DFT results

Q: What does harmonic transition-state theory on optB88-vdW//rev-vdW-DF2 give for the reaction AlI4* → AlI3* + I* on Al-terminated D023-ZrAl3(110) (remark: the same calculation in rev-vdW-DF2 missed its lab check on barriers; no saddle, as the path falls straight to the products)?
A: The log10 of the forward rate constant in s⁻¹ (200 °C) is 11.6, the log10 of the forward rate constant in s⁻¹ (300 °C) is 11.8, the log10 of the forward rate constant in s⁻¹ (400 °C) is 11.9 and the log10 of the backward rate constant in s⁻¹ (300 °C, per site at unit coverages) is 1.1.

Q: What does r2SCAN meta-GGA give for an In atom (with a share of the trapped electrons; neighbours O at 2.13, 2.20, 2.21, 2.25 and 2.33 Å; nearest metal In at 3.02 Å; 2.36 Å from the defect) at an O vacancy holding one H (charge -1; as H on metal; the missing O was bonded to 4 In; nearest metals In at 1.7 Å, In at 2.3 Å, In at 2.4 Å, In at 2.7 Å and In at 3.2 Å) in amorphous In-Ga oxide (In:Ga = 3:1) (remark: such values missed their lab check, which had only other elements; a learned potential made the glass; it may ionize in a larger cell; metals trap two of the electrons, and in HSE06 such forms are almost never as stable as charge +1)?
A: The quadrupole coupling C_Q of ¹¹⁵In is 123 MHz and the field-gradient asymmetry η is 0.53.

Q: What does DD-r2SCAN give for Te_i in sphalerite-type CdTe (N↑ − N↓ equivalent to 0 μB at q = +2 and 1 μB at q = +1) (remark: the same atoms are lower as another defect; such values missed their lab check)?
A: The vertical emission energy if radiative (electron capture at charge +2) is 0.66 eV and the vertical photoionization energy (hole release from charge +2) is 1.14 eV.

Task: estimate the rev-vdW-DF2 result for an ordered monolayer of the carboxylic acid C13H26O2 (R-COOH → RCOO* + H*, R = dodecyl, H* on a surface anion) on pristine α-Al2O3(1-102) (coverage 4.11 molecules nm⁻², 1 per surface cell) (remark: this kind of calculation missed its lab check).
Answer: monolayer thickness (from the uncoated surface's top atom to the molecules', not counting H) 12.8 Å

Q: What does ωB97X-D3(BJ) give for the gas-phase oxidative addition Rh(MeCp) + PH3 → RhH(MeCp)(PH2)?
A: The Hirshfeld charge on the Rh in the first reactant is 0.23 e, the P-H distance (reacting bond in the second reactant) is 1.42 Å, the P-H Mayer bond order (reacting bond in the second reactant) is 0.98 and the Hirshfeld charge on the P in the second reactant is 0.02 e.

Q: What does DFT (PBEsol) give for diffusion of the interstitial N along the coincidence interface of tetragonal WSi2(110) with Ta-terminated WC-type TaN(0001) (matched at 4:9 surface cells, rotated by 0.2°, TaN strained by 3.1% and 2.3%) (remark: the same calculation in r2SCAN missed its lab check; an idealized interface)?
A: The segregation energy from the same defect in bulk WSi2 (negative if bound) is -4.14 eV.

Task: estimate the PBEsol on r2SCAN geometries result for Bi_Ta in a-Ta50N32O18 (site-averaged) (remark: not checked against measurements; a learned potential made the glass; some hops end in hardly any well; some hops differ from the host atom's; only 2 sites gave a value; sites were chosen for an easy hop of the host's atom).
Answer: activation energy of the vacancy hop relative to Ta's own (barrier difference less binding) -1.16 eV

Task: estimate the LC-ωPBE-D3(BJ)/SMD//B3LYP-D4 result for the aqueous cleavage of the Si-O bond of Si(OSiH3)(OH)2-OH (a cluster model of SiO2) by H2F3⁻ (3 further explicit waters, etchant at 1 mol/L, associative path) (remark: this method missed its lab check).
Answer: Gibbs energy of the reactant complex relative to the separated reactants (25 °C) 13.5 kJ/mol, Gibbs energy of the first transition state relative to the separated reactants (Si-F forms and H transfer, 25 °C) 55.5 kJ/mol, Gibbs energy of the first intermediate relative to the separated reactants (adduct, 25 °C) 34.7 kJ/mol, Gibbs energy of the second intermediate relative to the separated reactants (adduct, 25 °C) 26.1 kJ/mol, Gibbs energy of the second transition state relative to the separated reactants (Si-O breaks, 25 °C) 31.4 kJ/mol and Gibbs energy of the product complex relative to the separated reactants (25 °C) 6.8 kJ/mol

Task: estimate the r2SCAN meta-GGA result for an O atom (bonded to 2 In and 1 Zn; 3.62 Å from the defect) at an O vacancy (charge 0; the missing O was bonded to 2 In and 2 Ga; nearest metals Ga at 1.8 Å, In at 1.9 Å, Ga at 2.4 Å, In at 2.6 Å and Ga at 3.4 Å) in amorphous InGaZnO4 of low density (5.53 g/cm³) (remark: such values missed their lab check; a learned potential made the glass).
Answer: quadrupole coupling C_Q of ¹⁷O 5.37 MHz and field-gradient asymmetry η 0.17

Q: What does r2SCAN+rVV10 give for the reaction Cd* + 2 F* + 2 SiH4(g) → Cd vacancy + CdH2(g) + 2 SiH3F(g) at a top Cd atom (originally bonded to 7 F) on CdF2(111) (1.50 nm² cell) (remark: this method missed its lab check on which materials etch)?
A: The overall reaction energy per atom removed is 2.94 eV.

Q: What does HSE06 (relaxed in HSE06) give for N on O's site in amorphous Ga-Zn oxide (Ga:Zn = 1:1) (at an O site originally bonded to Ga at 1.85 Å, Ga at 1.89 Å, Zn at 1.97 Å, Fermi level at the conduction band minimum, against ½N2 and ½O2) (remark: a learned potential made the glass; not checked against measurements, and a related check on crystals missed; one site in one model; includes a lasting rearrangement of the glass)?
A: The formation energy (charge -1) is 3.01 eV.

Q: What does r2SCAN+rVV10 on rev-vdW-DF2 geometries give for an ordered monolayer of the amine C6H7N (R-NH2 → RNH2*, R = phenyl) on clean Rh(111) (coverage 4.02 molecules nm⁻², 2 per surface cell) (remark: this kind of calculation missed its lab check; such changes were mostly too negative)?
A: The change in work function on coating is -2.49 eV.

Task: estimate the RPBE on rescaled r2SCAN geometries result for He at a vacancy trap on the Si sublattice of Pd2Si (space group P-62m, No. 189) (minimum-energy site among the crystallographically distinct Si positions) (remark: not checked against measurements).
Answer: log10 of the vacancies per host atom needed to trap half of the He (100 °C) -13.5, log10 of the vacancies per host atom needed to trap half of the He (400 °C) -7.9 and log10 of the vacancies per host atom needed to trap half of the He (800 °C) -5.3

Task: estimate the r2SCAN+rVV10 result for acetic acid adsorbed on bare monoclinic ZrO2(001) (adsorbed without dissociation, 0.93/nm²) (remark: the surface is metastable, as it has a lower form; a bond of the surface opens).
Answer: net Bader charge on the adsorbate -0.11 e and vacuum level shift on adsorption -0.24 eV

Q: What does r2SCAN+rVV10 give for Pd on Ge's site in cristobalite-like GeSe2 (space group I-42d)?
A: The Bader charge of the Pd atom (defect charge -1) is 0.23 e, the Bader charge of the Pd atom (defect charge -2) is 0.16 e and the Bader charge of the Pd atom (defect charge -3) is 0.25 e.

Q: What does HSE06-D3(BJ)//r2SCAN+rVV10 give for the etch step (*Ge)2GeBr2 → the surface without it + GeBr2(g) (GeBr2 leaving; once the site has reacted with 1 HBr) on Ge(100)-(2×1):H with one H per dimer atom (supercell cross-section 1.28 nm²) (remark: its k-points omit Γ, so the gap may be too wide)?
A: The calculated gap of the thin slab with its surface states (before the step) is 1.85 eV, the highest occupied level of the slab (before the step, relative to vacuum) is -5.41 eV, the lowest unoccupied level of the slab (before the step, relative to vacuum) is -3.57 eV, the calculated gap of the thin slab with its surface states (after the step, with any gaseous product gone) is 0.73 eV, the highest occupied level of the slab (after the step, with any gaseous product gone, relative to vacuum) is -5.23 eV and the lowest unoccupied level of the slab (after the step, with any gaseous product gone, relative to vacuum) is -4.50 eV.